| compound | symmetry | case | theory | remark | result |
|---|---|---|---|---|---|
| bare C54-TiSi2(001) | - | Ga atom (in C4H10Ga; bonded to 2 C, and to 2 Si and 2 Ti of the surface) of reacted GaEt3 (split into C4H10Ga (on Si and Ti) and C2H5 (on Si and Ti)), coverage 0.64 per nm² | PBEsol ΔSCF on r2SCAN+rVV10 geometries | its lab check passed, but had no case like this; the thin slab distorts; the surface is metastable, as it has a lower form; its calibration, in a metal, may not carry over; other products may be lower | Ga 2p3/2 core-level binding energy relative to EF (calibrated against one experimental peak) 1116.53 eV |
| α-cristobalite SiO2(101) with 4.9 ≡Si-OH per nm² (one OH per surface Si bearing it) | - | etch step (*O)2SiF2 + HF(g) + HF(g) → (*O)SiF3 + *OH + HF(g) (HF breaking the Si-O back bond, with a second HF as the proton's relay; once the site has reacted with 1 HF), in-plane supercell area: 1.63 nm2 | r2SCAN+rVV10 | - | r(Si–F) for the newly formed bond, product 1.56 Å; r(O–H) for the newly formed bond, product 0.96 Å |
| Y-doped wurtzite Al0.67Sc0.33N with Y on 8.33% of cation sites | - | (0001) film, in-plane biaxial strain -1%, a single quasi-random Al28Sc16Y4N48 configuration | LDA | the same calculation in HSE06 missed its lab check | computed band gap (counting any defect levels) 3.07 eV |
| the reaction AlCpI2* → AlI2* + (Cp)* on Al-terminated γ-TiAl(110) | - | - | rev-vdW-DF2 | this method missed its lab check; no saddle was found on the path | ΔE_max of the proposed path vs. adsorbed reactant 0.73 eV; Ea,app along the proposed path (gas-phase reactant as reference) -1.19 eV |
| (120) twin boundary in MnP-type NiSi | - | - | GGA-PBEsol | not checked against measurements | separation energy 3.33 J/m^2 |
| AlH(CH3)Cl* → Al(CH3)Cl* + H* on Al/Ir-terminated IrAl(110) | - | - | rev-vdW-DF2 | this method puts whole depositions too far uphill; a bond is so stretched that an adsorbate may be little more than its pieces | energy change of the surface reaction, each species adsorbed on its own 0.05 eV |
| cubic Cu | Fm-3m | free-standing (100) slab, 3.04 nm thick,, 17-layer slab | r²SCAN | this method missed its lab check on elements' work functions | Φ 4.50 eV |
| bond scission in Ta(HI)(NH)* to give Ta(NH)* and HI* on the N-terminated ε-TaN(10-11) slab | - | - | optB88-vdW//rev-vdW-DF2 | this method puts whole depositions too far uphill | energy change of the surface reaction, each species adsorbed on its own -0.24 eV |
| the aqueous equilibrium [HfCl3(H2O)5]⁺ + Cl⁻ ⇌ [HfCl4(H2O)2] + 3 H2O | - | - | ωB97M-V/SMD//B3LYP-D4 with no outer waters | this method missed its lab check; the method's mean absolute error on like measurements is 8.1 log units | lg K for complex formation at 25 °C 11.2; ΔG°_rxn(25 °C) -64.2 kJ/mol |
| exchange reaction CrO2Cl2(g) + BH3(g) → CrH(O)2Cl(g) + BH2Cl(g) | - | - | ωB97M-V//ωB97X-D3(BJ) | not checked against measurements; a species has a lower, rearranged form | enthalpy of reaction at 298 K -25.4 kJ/mol; Gibbs free energy of the products relative to the reactants at 100 °C and 1 bar -34.9 kJ/mol; Gibbs free energy of the products relative to the reactants at 200 °C and 1 bar -37.3 kJ/mol; Gibbs free energy of the products relative to the reactants at 300 °C and 1 bar -39.7 kJ/mol; Gibbs free energy of the products relative to the reactants at 400 °C and 1 bar -42.1 kJ/mol |
| a-Ta2O5 terminated by OH at an areal density of 4.7 nm⁻² | - | band of the Ta-O stretch of OH bonded to Ta (the higher in wavenumber of 2 such; 3 modes per cell), slab model with a cell area of 1.3 nm² | r2SCAN+rVV10 | one small patch, and a learned potential made the glass | d_avg of the bonds involved in the stretching mode 1.901 Å; longitudinal interatomic force constant (Cartesian IFC) of the bond 22.9 eV/Å²; weight of the assigned motion in the band 75 % |
| Ga-Zn-O in the amorphous phase (Ga:Zn at. ratio 2:1) | - | O atom (bonded to 2 Ga and 1 Zn; 2.89 Å from the defect) at an O vacancy (charge 0; the missing O was bonded to 1 Ga and 2 Zn; nearest metals Zn at 1.3 Å, Ga at 1.8 Å, Zn at 2.8 Å, Ga at 3.0 Å and Zn at 3.1 Å) | r²SCAN | such values missed their lab check; a learned potential made the glass; includes a lasting rearrangement of the glass | ¹⁷O quadrupole coupling C_Q (eQV_zz/h) 5.49 MHz; EFG tensor asymmetry 0.25 |
| layered hexagonal (held flat) GaN with Lu on 8.33% of the cation sites | - | clamped to the wurtzite phase's (0001) plane at 0% biaxial strain, one quasi-random Ga44Lu4N48 cell | LDA | not checked against measurements | film energy relative to the wurtzite-type film 514.2 meV per formula unit |
| amorphous Si3N4 with 4.3 NH2 and 4.3 NH per nm², carrying the product of N-H* + Ru(C6H6)(chd) → N-Ru(C6H6)(chd·H)* | - | reaction Ru(C6H6)(chd·H)* + H2 → Ru(chd·H)(H2)* + C6H6 (with the co-reactant's H-H bond parted), in-plane cell area 1.16 nm², pressure of the gas 10 Pa | transition-state theory on r2SCAN+rVV10 | not checked against measurements; its edge-sharing tetrahedra may be unusually reactive; one patch of a glass that a learned potential made; the precursor's own reaction is doubtful; the slab has a lower form | Arrhenius activation energy of the gaseous product's desorption step, 250 °C 0.88 eV; log10(ν_des / s⁻¹) of the gaseous product at 250 °C 16.3; common logarithm of k_des in s⁻¹ for the volatile product at 250 °C 7.8 |
| interfacial S at coincident Cu(111)/Ru(0001) | - | on the Cu site 0.7 Å from the interface, 1 solute atom per 0.72 nm², 13:12 surface cell match, 16.1° rotation, Ru strained by -2.7% and -2.7% | r²SCAN | not checked against measurements; an idealized interface, with no sites tried inside the Ru | solute segregation energy, referenced to a substitutional site in bulk Cu (negative values favour segregation) -0.60 eV |
| (10-10)-cut slab of B4 (wurtzite, P63mc) ZnO with 6 cationic layers and vacuum on both sides | - | 2×1 surface unit cell, area 34 Å², HF adsorbed on both sides, 2 on each | one-shot HSE06 on r2SCAN+rVV10 orbitals and geometries | this method missed its lab check; sensitive to the arrangement of H; the k-mesh can miss a band edge | average bulk-referenced IP of the two surfaces 9.14 eV |
| (2×1)-reconstructed Si(100) surface with each dimer atom capped by one F | - | surface F atom (bonded to Al of the adsorbate; 0.7 Å below the adsorbate-free surface's top heavy atom) beside reacted AlCl3 (split into AlCl2F (with F from the slab, on F) and Cl (on Si)), at a coverage of 0.85/nm² | r2SCAN+rVV10 | other products may be lower | d(F–Al_ads) 1.68 Å |
| bond scission in a free MoH(CO)4 molecule to form MoH(CO)3 and CO | - | - | r2SCAN-D4//ωB97X-D3(BJ) | not checked against measurements | BDE(0 K) 1.68 eV |
| low-density a-InGaZnO4 (ρ = 5.53 g/cm³) | - | O atom (neighbours Ga at 1.85 Å (which has 4 O), In at 2.11 Å (4 O), In at 2.12 Å (5 O); 3.86 Å from the defect) at an O vacancy holding one H (charge +1; as H on metal; the missing O was bonded to 2 In and 1 Ga; nearest metals In at 2.0 Å, In at 2.2 Å, Ga at 2.9 Å, Ga at 3.1 Å and Zn at 3.2 Å) | r²SCAN | not checked against measurements; a learned potential made the glass; without the cell's charged background, about 0.2 eV higher per unit of positive charge; with the core hole its sign may differ | initial-state O 1s core-level binding energy shift relative to the O average in the defect-free film 0.12 eV; initial-state O 1s core-level binding energy shift relative to the same atom in the defect-free structure -0.50 eV |
| regular O atom near the interface of amorphous SiO2 on β-Ga2O3(-201) | - | 1.3 Å into the amorphous SiO2 from interface 2, total charge +1, reaction: among the atoms of O-H, a step that breaks Ga-O, Ga-O and O-H and forms O-H | HSE06 + transition-state theory with a kT/h prefactor | one path at one site in one model; a more direct path may be much lower; not checked against measurements | common logarithm of the forward rate coefficient in s⁻¹, with zero-point correction, at 125 °C 5.1; common logarithm of the forward rate coefficient in s⁻¹, with zero-point correction, at 400 °C 8.5 |
| hcp Pb | P63/mmc | r2SCAN-optimized geometry | r²SCAN | - | mean Fermi velocity vF 13.7 ×10⁵ m/s |
| third transition state in the aqueous cleavage of the Si-O bond of Si(CH3)(OH)2-OSiH3 (a cluster model of a low-k organosilicate) by HF | - | 3 further explicit waters, etchant at 1 mol/L, associative path; at this point: Si-O breaks | B3LYP-D4/C-PCM | - | Si–O_LG distance (LG: leaving group) 2.328 Å; magnitude of the imaginary wavenumber 118 cm⁻¹ |
| (3-dimethylaminopropyl)dimethylindium adsorbed on hydroxylated β-Ga2O3(010), with 5.8 terminal OH and 5.8 bridging OH per nm² | - | coverage 0.73 per nm², intact | r2SCAN+rVV10 | partly dissociated, with a bond stretched by over 18%; a bond of the surface opens | shortest In(adsorbate)-O(surface) bond length 2.17 Å; shortest C(adsorbate)-Ga(surface) bond length 2.00 Å; largest change in In–C bond distance upon adsorption 1.266 Å; largest change in In–N bond distance upon adsorption 0.036 Å |
| gas-phase protolysis NiCp2 + HCl → NiCpCl + CpH | - | - | ωB97M-V//ωB97X-D3(BJ) | this method missed its lab check on transition metals' reaction enthalpies | enthalpy of reaction at 298 K 8.1 kJ/mol; Gibbs free energy of the products relative to the reactants at 100 °C and 1 bar -6.6 kJ/mol; Gibbs free energy of the products relative to the reactants at 200 °C and 1 bar -10.1 kJ/mol; Gibbs free energy of the products relative to the reactants at 300 °C and 1 bar -13.3 kJ/mol; Gibbs free energy of the products relative to the reactants at 400 °C and 1 bar -16.4 kJ/mol |